When an interstitial O2 molecule in amorphous In-Ga-Zn oxide (In:Ga:Zn = 1:1:2) (at a site beside a void where it rests at charge 0 as a triplet O2 molecule, with O bonded to no metal, and O bonded to no metal) is calculated with DD-PBE0 (remark: a learned potential made the glass; not checked against measurements, and a related check on crystals missed; one site in one model; includes a lasting rearrangement of the glass), the transition level (-2/0) below E$_c$ is 1.27 eV and the double acceptor level (-2/-1) below E$_c$ is 1.49 eV. We ran LDA on r2SCAN+rVV10 geometries on a free-standing HfO$_2$ slab (parent phase: polar orthorhombic Pca21, orientation: (111), cation layers: 5) (c as the polar axis, uptake of 6 H$_2$O per surface in a 45 Å² cell) (remark: not checked against measurements; includes the effect of the field from its faces' net charge) and found that its surface excess energy per unit area relative to the parent crystal and gaseous H$_2$O at 0 K, averaged over both sides is -1.286 J m⁻² and its energy with respect to the bulk monoclinic (P21/c) phase and isolated H$_2$O at 0 K is -311.8 meV per cation. We ran rev-vdW-DF2 on the band of the C-C stretch of CH3 bonded to C (mixed with the rock of CH3 bonded to C; N-C stretch of CH3 bonded to N; the higher in wavenumber of 2 such; one mode per cell) at the reacting site after the step Hf(NEtMe)4 → Hf(NEtMe)3* + NEtMe* on pristine β-Si$_3$N$_4$(0001) (A$_{cell}$ = 1.5 nm²) (remark: such values missed their lab check in r2SCAN+rVV10; the product may have lower forms) and found that its ω$_{harm}$ is 972 cm-1. When the reaction Al(TMEDA)* + 3 F* → Al vacancy + AlF3(TMEDA)(g) (TMEDA = tetramethylethylenediamine) at a top Al atom (originally bonded to 3 F and 3 O) on fluorinated α-Al$_2$O$_3$(0001) with 10.2 F/nm² (with surface reconstruction, 1.37 nm² surface cell) is calculated with RPBE//r2SCAN+rVV10 (remark: not checked against measurements; the starting site has a lower form; the surface has many rebuilt forms, and lower ones may exist), the etch product desorption energy is 1.66 eV. When an O atom (bonded to 4 Al at 1.81 to 2.03 Å; 1.6 Å into the amorphous Al2O3 from the interface) in a stack of amorphous ZrO$_2$ on an amorphous Al$_2$O$_3$ substrate is calculated with HSE06 (remark: one small model of the interface), the oxygen partial atomic charge (IAO scheme, ground state) is -0.87 e. When Se on W's site in free-standing monolayer WSe2 (2H) under 2% biaxial tension is calculated with dielectric-dependent range-separated hybrid r2SCAN, the ground-state charge for electron chemical potential at midgap is 0.00 e, the q$_{max}$ (stable charge states) is 1 e and the smallest stable q (signed) is -1 e. When the gas-phase dissociative electron attachment e⁻ + SiCl3(OtBu) → SiCl3⁻ + OtBu is calculated with PBE0-D3(BJ)//ωB97X-D3(BJ) (remark: not checked against measurements), the E$_{th}$ (thermochemical, 0 K) is 2.02 eV. When Si(CH$_3$)$_2$(CHCH$_2$)(a) → Si(CH$_3$)(CHCH$_2$)(a) + CH$_3$(a), θ-CuAl$_2$(001), Al termination is calculated with RPBE//rev-vdW-DF2, the activation energy from the adsorbed reactant is 1.03 eV. When S substituting for Ti at the (131) twin boundary in C54 TiSi2 (substituting for Ti 3.5 Å from the boundary plane, one solute atom per 0.73 nm², with a the shortest axis and c the longest) is calculated with r2SCAN (remark: not checked against measurements; the solute relaxes over 1 Å off that site), the bulk-to-segregation-site energy difference for the solute, substitutional in bulk TiSi$_2$ as reference (negative = exothermic segregation) is -0.07 eV. When substitutional Li on the C site in β-SiC is calculated with DD-RSH-CAM, the d$_{NN}$(Li–C) at q = +3 is 1.93 Å, the Li dopant offset from the lattice site at q = +3 is 1.74 Å, the d$_{NN}$(Li–C) at q = +2 is 1.94 Å, the Li dopant offset from the lattice site at q = +2 is 1.70 Å, the d$_{NN}$(Li–C) at q = +1 is 1.90 Å and the Li dopant offset from the lattice site at q = +1 is 1.75 Å. When *SiHCl$_2$ → *SiHCl + *Cl over Rh(111) is calculated with harmonic transition-state theory on RPBE//rev-vdW-DF2, the log₁₀ of the forward rate constant k$_f$ (s⁻¹) at 200 °C is 11.8, the log₁₀ of the forward rate constant k$_f$ (s⁻¹) at 300 °C is 11.9, the log₁₀ of the forward rate constant k$_f$ (s⁻¹) at 400 °C is 12.0 and the log10(k$_{rev}$/s⁻¹) at 300 °C, per site at unit coverages is 7.6. We ran detailed balance with unit sticking on optB88-vdW//rev-vdW-DF2 on AlClF$_2$/CoAl(110) with mixed Al/Co termination (remark: the same calculation in rev-vdW-DF2 missed its lab check on binding energies) and found that its log10 k$_{des}$ (s⁻¹) at 200 °C is -3.7, its log10 k$_{des}$ (s⁻¹) at 300 °C is -0.1 and its log10 k$_{des}$ (s⁻¹) at 400 °C is 2.4. We ran B2GP-PLYP-D3(BJ)//ωB97X-D3(BJ) on the gas-phase dissociative ionization e⁻ + PO(OMe)2 → P(OMe)2 + O⁺ + 2 e⁻ (remark: not checked against measurements) and found that its E$_{th}$ (thermochemical, 0 K) is 18.99 eV. We ran r2SCAN + SOC + a Boltzmann size-effect model on ZrNi2Si2 [I4/mmm] (averaged over orientations, single crystal with fully diffuse surfaces) (remark: not checked against measurements; its bulk resistivity comes from a calculation that missed its lab check) and found that its film resistivity ρ at t = 5 nm, T = 295 K is 23.7 μΩ-cm, its film resistivity ρ at t = 10 nm, T = 295 K is 18.6 μΩ-cm, its film resistivity ρ at t = 20 nm, T = 295 K is 15.9 μΩ-cm and its film resistivity ρ at t = 50 nm, T = 295 K is 14.4 μΩ-cm. When Mn diffusion via vacancies in TiN [Fm$\bar{3}$m] (substitutional on the N site, paired with V_N) is calculated with r2SCAN (remark: not checked against measurements; activation energies built on it missed their lab check), the activation energy for migration in three dimensions is 2.56 eV and the energy of the highest solute–vacancy exchange transition state above the lowest-energy solute–vacancy pair is 0.35 eV. We ran CCSD(T)//ωB97X-D3(BJ) on the gas-phase dissociative ionization e⁻ + Cu(vtms) → Cu⁺ + SiMe3(vinyl) + 2 e⁻ (vtms: vinyltrimethylsilane) (remark: not checked against measurements) and found that its E$_{th}$ (thermochemical, 0 K) is 8.28 eV.